Calculated properties

Calculations on HgZn2F6 [#60] with r2SCAN+rVV10, averaged at 300 K yield an average hole effective mass of 14.80 m_e.